Calculated properties

Task: estimate the HSE06 (VASP, unrelaxed, k points: 2) result for P_i in the a-Ti0.50(Si,Ge)0.50 layer of a contact to Si0.5Ge0.5 (site 1, coordination 1 Ti + 2 Ge + 4 Si, sample 14).
Answer: energy of segregation from the bulk 2.28 eV and change in electron Schottky barrier height 0.095 eV

Q: What does HSE06 + SOC give for the phosphorus impurity occupying silicon site 1 in plane 5, surrounded by 4 Si, at an amorphous Ti0.50Si0.50 contact on silicon (sample 17)?
A: The energy of segregation from the bulk is -0.5 eV and the change in electron Schottky barrier height is -1.011 eV.

Q: What does HSE06 (our DFT code, unrelaxed) give for B for Si in plane 2 (site 2, with 4 Si as neighbours) at a contact of amorphous Ti0.50Si0.50 on Si, sample 10?
A: The energy of segregation from the bulk is -0.57 eV and the change in electron Schottky barrier height is 0.537 eV.